{"formula": "VZr2Te6", "case": "neutral Te vacancy defect (next to 2 V and 1 Zr) in a sheet, 27-atom cell", "xc": "TM", "density of states within about 0.4 eV of the Fermi energy [states/eV per atom]": 0.472, "spin polarization near the Fermi level [%]": 32.82, "max. atomic spin moment ms [μ_B]": 1.656}
{"formula": "θ-Al2Cu", "sg": "I4/mcm", "xc": "r2SCAN+D3(BJ)", "density of states within about 0.4 eV of the Fermi energy [states/eV per atom]": 0.315}
{"formula": "AlBa3O5", "sg": "I4/mcm, #140", "xc": "HSE06", "density of states within about 0.4 eV of the Fermi energy [states/eV per atom]": 0.590}
{"formula": "Ga3Ag4MgSr2", "sg": "P-4m2, #115", "xc": "r²SCAN", "density of states within about 0.4 eV of the Fermi energy [states/eV per atom]": 0.487}